DFT results

Task: estimate the PET-MAD-S 1.6 (machine-learned potential) result for Mo4GaPbC2 (P-6m2).
Answer: wavenumber of the lowest-lying optical phonon at the Brillouin zone centre (negative if imaginary) 60.05 cm^-1

Task: estimate the r2SCAN result for CsCuGeF₆ (P312, no. 149).
Answer: cell volume per atom 18.4 Å^3/atom